Simulation summary

When Ca₂Ni₂Ga₃ (C2/m, no. 12) is calculated with r2SCAN meta-GGA, the length of lattice vector a is 10.38 Å, the b lattice parameter is 3.970 Å, the c-axis lattice parameter is 7.124 Å, the density is 5.295 g/cc, the mean nearest-neighbour (NN) spacing is 2.545 Å and the conventional unit-cell parameter β is 119.7 degrees.
We ran DFT (PBEsol) on ordered Mg₀.₄Cd₀.₄Zn₀.₂Te (I4̄m2, no. 119) and found that its formation energy per atom is -0.55 eV per atom.
When the Vac_O[0] defect (next to 1 P) in stillwellite-type PbBPO₅ (24-atom cell, from the pure elements) is calculated with DFT (PBEsol), the E_form is 4.03 eV.
When the In_Pb defect (next to 1 Se and 5 Te) in ordered PbSe₀.₂₅Te₀.₇₅ (P1̄, no. 2) (1 in 16) is calculated with DFT (PBEsol), the substitution energy is 0.46 eV.
When the (112̄0) surface plane of AlBNP (P3m1, no. 156) (4.7 Å film) is calculated with HSE06 hybrid DFT, the CBM depth below vacuum is 3.62 eV.
When a (110)-oriented film of Au₅CuBi₄ (about 12 Å thick) is calculated with HSE06 hybrid DFT, the computed bandgap energy is 0.00 eV.
We ran MACE-MPA-0 (machine-learned potential) on TaNbV2Ni12 (Fmm2) and found that its average volume per atom is 11.9 A^3/atom.
We ran r2SCAN+D3(BJ)-ATM on the Vac_Cu[0] defect (site 2 of 3) in CaCu₁₂ (C2/m, no. 12) (26-atom cell, Ca-rich) and found that its E_form is 0.92 eV.
We ran HSE06 hybrid DFT on a (110)-oriented film of LaYInGa (about 8 Å thick, with Pb for the outermost In) and found that its work function is 3.73 eV.
When the In_La[0] defect (8-fold site) in La₃YIn₄ (P4/mmm, no. 123) (32-atom cell, from the pure elements) is calculated with r2SCAN meta-GGA, the E_form is 1.05 eV.
We ran HSEsol on a sheet of HfVS2Te2 (P2/m) (1 layer) and found that its computed bandgap energy is 0.00 eV.
When the Vac_Se[0] defect (next to 2 Cr and 1 Hf) in Cr₃GaHfSe₈ (R3m, no. 160) (26-atom cell, from the pure elements) is calculated with MACE-MPA-0 (machine-learned potential), the E_form is 2.30 eV.
When Tl substituting for Ge in PdGeS (Pca21) (1 in 8) is calculated with r2SCAN+SOC (remark: doubtful: it includes the strain energy of another functional's geometry), the substitution energy is 1.44 eV.
When the Vac_In[0] defect in Ni₆In₂N (P4/mmm, no. 123) (36-atom cell) is calculated with HSE06 hybrid DFT, the mean density of states in a window of roughly ±0.4 eV centred on EF is 0.477 states/eV per atom.
We ran MACE-MPA-0 (machine-learned potential) on Zr2VCN2 (Imm2) and found that its incompressibility is 224 GPa.
When ordered InAs₀.₅Sb₀.₅ (P4/nmm, no. 129) is calculated with mBEEF (remark: doubtful), the mean density of states in a window of roughly ±0.2 eV centred on EF is 0.332 states/eV per atom.